First-principles data

[TASK] interstitial hydrogen close to the interface between SiO2 and GaN(1-100), 3.5 Å inside a-SiO2 from interface 2, coordinated by 1 O (q = +1) or 1 Si (q = -1) (remark: one site in one model; shallow levels aren't counted; its depth differs with its charge): thermodynamically stable charge state for EF at the GaN valence band maximum = 1 e, stable charge q at the GaN conduction-band edge Fermi level position = -1 e